Simulation summary

Compound; System; Theory; Remark; Energy with respect to 0.5 BaTiO3 + 0.5 NaTaO3 in their perovskite phases [meV per formula unit]
perovskite-type BaTiO3 in which sodium replaces 4 of the barium atoms and tantalum replaces 4 of the titanium atoms in 8 formula units; one quasi-random cell, stress-free; DFT-LDA; not checked against measurements; 143.6